Formula & Space group & Case & Theory & Remark & Result \\
\hline
HfTi$_4$Se$_8$Te$_2$ & P$\bar{3}$m1 & neutral interstitial H (H$_{\mathrm{i}}$), 45-site supercell & r2SCAN+D3(BJ) & - & average DOS within approximately ±0.4 eV of the Fermi level 0.378 states/eV per atom \\
VFe$_2$Zn$_3$ & P4/mmm & - & HISS & doubtful: the cell isn't fully relaxed & average DOS within approximately ±0.4 eV of the Fermi level 0.356 states/eV per atom; spin polarisation near the Fermi level -31.68 %; max. atomic spin moment m$_s$ 3.289 Bohr magnetons \\
Nb2C & Pbcn & Cr substituting for Nb, 1 in 16 & r2SCAN+SOC & - & average DOS within approximately ±0.4 eV of the Fermi level 0.454 states/eV per atom \\
Hf3Rh2NiGa2Al & Cm & neutral N interstitial, 27-atom cell & r2SCAN meta-GGA & - & average DOS within approximately ±0.4 eV of the Fermi level 0.448 states/eV per atom \\
TaVRh$_6$ & P4/mmm & substitutional Ti impurity at the Ta site (Ti$_{\mathrm{Ta}}$), 1 out of 4 & HSE06 hybrid DFT & - & average DOS within approximately ±0.4 eV of the Fermi level 0.394 states/eV per atom \\
Nb$_3$Au$_2$ & I4/mmm & substitutional Ca impurity at the Au site (Ca$_{\mathrm{Au}}$), 1 out of 10 & r2SCAN+SOC & - & average DOS within approximately ±0.4 eV of the Fermi level 0.629 states/eV per atom \\
TaRu$_3$ & P6$_3$/mmc & neutral Ta antisite on the Ru site (Ta$_{\mathrm{Ru}}$), 24-site supercell & DFT (PBEsol) & - & average DOS within approximately ±0.4 eV of the Fermi level 1.007 states/eV per atom \\
Ti5AlSb2 & C2/c & - & DFT (PBEsol) & - & average DOS within approximately ±0.4 eV of the Fermi level 0.942 states/eV per atom \\
V12Ga3Sn & Pmmm & - & r2SCAN meta-GGA & - & average DOS within approximately ±0.4 eV of the Fermi level 1.281 states/eV per atom \\
ScTi$_2$Al$_4$ & I4/mmm & neutral Al antisite on the Ti site (Al$_{\mathrm{Ti}}$), 28-site supercell & DFT (PBEsol) & - & average DOS within approximately ±0.4 eV of the Fermi level 0.817 states/eV per atom \\
Mn3Rh2Se8 & C2/m & Mo substituting for Mn (site 1 of 2), 1 in 6 & DFT-LDA & not the ground state & average DOS within approximately ±0.4 eV of the Fermi level 0.647 states/eV per atom; spin polarisation near the Fermi level -19.48 %; M$_{tot}$ per cell 18.65 Bohr magnetons; max. atomic spin moment m$_s$ 4.013 Bohr magnetons \\
Ti$_2$Ru$_3$RhAl$_2$ & Pmm2 & - & rVV10 & - & average DOS within approximately ±0.4 eV of the Fermi level 0.372 states/eV per atom \\